Calculations on orthorhombic rubidium metaarsenite (Ibam) with DD-r²SCANH with spin-orbit coupling yield a bandgap difference (lowest direct − fundamental, DD-r2SCANH) of 0.00 eV.
Calculations on triclinic LiGaB2O5 (P1) with DD-r²SCANH with spin-orbit coupling yield a bandgap difference (lowest direct − fundamental, DD-r2SCANH) of 0.21 eV.
With DD-r²SCANH, we obtain for AlP2O5N (F222) a bandgap difference (lowest direct − fundamental, DD-r2SCANH) of 0.05 eV.
With DD-r²SCANH with spin-orbit coupling, we obtain for monoclinic Li4SbS2Br3 (P2_1/m) a bandgap difference (lowest direct − fundamental, DD-r2SCANH) of 0.17 eV.
With DD-r²SCANH with spin-orbit coupling, we obtain for triclinic RbTl3InF7 (P1) a bandgap difference (lowest direct − fundamental, DD-r2SCANH) of 0.13 eV.
Calculations on TeS2 (C2) with DD-r²SCANH with spin-orbit coupling yield a bandgap difference (lowest direct − fundamental, DD-r2SCANH) of 0.37 eV.
Calculations on tetragonal ordered Ga0.8Al0.2As (I-4) with DD-r²SCANH with spin-orbit coupling yield a bandgap difference (lowest direct − fundamental, DD-r2SCANH) of 0.00 eV.
With DD-r²SCANH, we obtain for monoclinic lithium trifluoroberyllate (P2_1/c) a bandgap difference (lowest direct − fundamental, DD-r2SCANH) of 0.00 eV.
With DD-r²SCANH with spin-orbit coupling, we obtain for α-rhodium(III) oxide a bandgap difference (lowest direct − fundamental, DD-r2SCANH) of 0.19 eV.
With DD-r²SCANH, we obtain for trigonal Al4O3(BO3)2 (P-3c1) a bandgap difference (lowest direct − fundamental, DD-r2SCANH) of 0.00 eV.
With DD-r²SCANH, we obtain for Mg3Sc2Si3O12 (Pnma) a bandgap difference (lowest direct − fundamental, DD-r2SCANH) of 0.00 eV.
Calculations on NaCuTe (P4/nmm) with DD-r²SCANH with spin-orbit coupling yield a bandgap difference (lowest direct − fundamental, DD-r2SCANH) of 0.00 eV.
With DD-r²SCANH with spin-orbit coupling, we obtain for tetragonal NaZnP (P4/nmm) a bandgap difference (lowest direct − fundamental, DD-r2SCANH) of 0.00 eV.
With DD-r²SCANH with spin-orbit coupling, we obtain for monoclinic Li2LuScO4 (P2_1/m) a bandgap difference (lowest direct − fundamental, DD-r2SCANH) of 0.00 eV.
Calculations on rhombohedral copper scandium oxide with DD-r²SCANH with spin-orbit coupling yield a bandgap difference (lowest direct − fundamental, DD-r2SCANH) of 0.04 eV.
Calculations on Cs2Hg6S7 (P42nm) with DD-r²SCANH with spin-orbit coupling yield a bandgap difference (lowest direct − fundamental, DD-r2SCANH) of 0.00 eV.
Calculations on LiIn5Se8 (P-42m) with DD-r²SCANH with spin-orbit coupling yield a bandgap difference (lowest direct − fundamental, DD-r2SCANH) of 0.00 eV.
Calculations on tetragonal BaMg4GeSb2 (P4/mmm) with DD-r²SCANH with spin-orbit coupling yield a bandgap difference (lowest direct − fundamental, DD-r2SCANH) of 0.03 eV.
With DD-r²SCANH with spin-orbit coupling, we obtain for rhombohedral La2CdS2I4 (R-3m) a bandgap difference (lowest direct − fundamental, DD-r2SCANH) of 0.00 eV.
With DD-r²SCANH with spin-orbit coupling, we obtain for anti-K2NiF4-type Ba4As2O a bandgap difference (lowest direct − fundamental, DD-r2SCANH) of 0.00 eV.
Calculations on rhombohedral calcium magnesium oxide (R-3m) with DD-r²SCANH yield a bandgap difference (lowest direct − fundamental, DD-r2SCANH) of 0.00 eV.
Calculations on monoclinic La2MgBe2Si2O10 (P2_1/c) with DD-r²SCANH with spin-orbit coupling yield a bandgap difference (lowest direct − fundamental, DD-r2SCANH) of 0.12 eV.
Calculations on orthorhombic Rb2Pt3Se4 (Fmmm) with DD-r²SCANH with spin-orbit coupling yield a bandgap difference (lowest direct − fundamental, DD-r2SCANH) of 0.18 eV.
With DD-r²SCANH with spin-orbit coupling, we obtain for NaAuF4 (P4/mcc) a bandgap difference (lowest direct − fundamental, DD-r2SCANH) of 0.00 eV.